Simulation summary

With MS1, we obtain for Co4Ga4Ir2Mn4NiPd in I-42m a net spin moment of 1.16 μB per atom. With BEEF-vdW, we obtain for Co3Ni4V in I4/mmm a net spin moment of 0.62 μB per atom. Calculations on AgCrSe4Sn in Imma with GAM yield a net spin moment of 0.43 μB per atom. With HSE06, we obtain for the (110) surface of Co3FeGa2 in P4/mmm (film 4.0 angstroms in thickness) a net spin moment of 1.34 μB per atom. Calculations on a (11-20) surface slab of Cl6CsRe (roughly 14 angstroms thick, using the ordered phase's crystallographic axes, outermost chlorine atoms replaced by bromine) with HSE06 yield a net spin moment of 0.25 μB per atom. Calculations on Ca2CoO6W in Fm-3m with LDA yield a net spin moment of 0.29 μB per atom. Calculations on the (010) surface of IrIn2BiO8 in Cmmm (6.9 Å film) with GGA-PBEsol (remark: not the ground state) yield a net spin moment of 0.16 μB per atom. With HISS, we obtain for NiPd in P3m1 (remark: doubtful: the run may have ended in a false, metastable or unconverged electronic or spin state) a net spin moment of 0.63 μB per atom. Calculations on the (100) surface of CrHf2Si2 in P4/mbm (film 16.0 angstroms in thickness) with LDA yield a net spin moment of 0.18 μB per atom. Calculations on a (001) film of VSiO3 (about 10 Å thick (on the ordered crystal's own axes), with Se for the outermost O) with GGA-PBEsol yield a net spin moment of 0.50 μB per atom. With GGA-PBEsol, we obtain for the (0001) surface of Ba2F6Ni in P-3m1 (film 9.0 angstroms in thickness) a net spin moment of 0.22 μB per atom. Calculations on a (111) film of EuPd3 (about 7 Å thick, with La for the outermost Eu) with r²SCAN yield a net spin moment of 0.56 μB per atom. With GGA-PBEsol, we obtain for the (111) surface of L12 Ni3Pt in Pm-3m (film 6.2 angstroms in thickness) a net spin moment of 0.66 μB per atom. Calculations on the (111) surface of L12 Fe3Ni (film 6.0 angstroms in thickness) with r²SCAN yield a net spin moment of 2.36 μB per atom. Calculations on the (110) surface of AlCoRh2 in Fm-3m (film 6.3 angstroms in thickness) with rMS-RPBEl yield a net spin moment of 0.79 μB per atom. Calculations on the (010) surface of Co2Fe3Mn in Cmmm (film 6.0 angstroms in thickness) with HSE06 yield a net spin moment of 2.65 μB per atom. Calculations on the (001) surface of Gd2ZrO5 in Cmcm (10.9 Å film) with HSEsol yield a net spin moment of 1.75 μB per atom. With GGA-PBEsol, we obtain for the (110) surface of Co2FeNi2Pt3 in P4mm (film 5.7 angstroms in thickness) a net spin moment of 1.16 μB per atom. With rMS-RPBEl, we obtain for the (010) surface of Ca2CoTeO6 in P21/c (5.6 Å film) a net spin moment of 0.30 μB per atom. Calculations on a two-dimensional crystal of CrISe in Pmmn (1L) with HSE06 yield a net spin moment of 1.00 μB per atom. With sX-LDA, we obtain for a two-dimensional crystal of INpO in P4/nmm (number of layers: 2) a net spin moment of 1.33 μB per atom. Calculations on the (010) surface of CoNi3Pt2 in Cm (film 3.9 angstroms in thickness) with HISS (remark: doubtful: the run may have ended in a false, metastable or unconverged electronic or spin state) yield a net spin moment of 1.06 μB per atom. Calculations on the (010) surface of double perovskite Ca2FeO6Os in P21/c (film 11.0 angstroms in thickness) with HISS (remark: doubtful: the run may have ended in a false, metastable or unconverged electronic or spin state) yield a net spin moment of 0.60 μB per atom. With GGA-PBEsol, we obtain for the (001) surface of CoPd2 in I4/mmm (film 16.6 angstroms in thickness) a net spin moment of 0.90 μB per atom. Calculations on TiCrCo10 in P1 with r²SCAN (remark: doubtful) yield a net spin moment of 1.34 μB per atom. With GGA-PBEsol, we obtain for the (10-10) surface of TlCoCl3 in P63/mmc (17.6 Å film) a net spin moment of 0.60 μB per atom. Calculations on the (100) surface of O4TiV in Pmma (film 7.6 angstroms in thickness) with r2SCAN+rVV10 yield a net spin moment of 0.17 μB per atom. Calculations on the (0001) surface of hexagonal O3Tb2 (film 17.3 angstroms in thickness) with r²SCAN (remark: doubtful: the cell isn't fully relaxed) yield a net spin moment of 2.40 μB per atom. With HSE06, we obtain for a (10-10) surface slab of Fe2Ge (roughly 11 Å in thickness, outermost Fe sites occupied by Pt) a net spin moment of 1.54 μB per atom. With HLE17, we obtain for MgFe3O5 in Cmcm (remark: not the ground state) a net spin moment of 1.56 μB per atom. Calculations on Cl6LiTiTl2 in P-3m1 with MS-PBEl yield a net spin moment of 0.10 μB per atom. Calculations on the (100) surface of FeNiPdPt in I-4m2 (film 7.6 angstroms in thickness) with GGA-PBEsol yield a net spin moment of 1.16 μB per atom.